Crystal & Symmetry & Method & Bulk modulus [GPa] & measured \\
\hline
diamond cubic Si & Fd-3m & DFT-LDA & 96 & bulk modulus = 98 GPa (cubic diamond, 298 K) \\
ordered ZnSe₀.₅Te₀.₅ & R3m, rhombohedral & Stillinger-Weber (force field) & 78 & - \\
cubic gallium(III) phosphide & - & vdW-DF-cx & 83 & bulk modulus = 87.4 GPa (zincblende, EXAFS) \\
ordered Mg₀.₂₅Zn₀.₇₅Se & P3m1, trigonal & SevenNet-l3i5 (machine-learned potential) & 52 & - \\
face-centered cubic platinum & - & PET-MAD-S 1.6 (machine-learned potential) & 215 & bulk modulus = 278.3 GPa (300 K) \\
PbAl₂HfO₆ & P4/mmm, tetragonal & MACE-MPA-0 (machine-learned potential) & 170 & - \\
VWCAs & R3m, rhombohedral & PET-OMAD-S (machine-learned potential) & 208 & - \\
magnesium germanium arsenide & I4̄2d, tetragonal & PET-OMAD-S (machine-learned potential) & 55 & - \\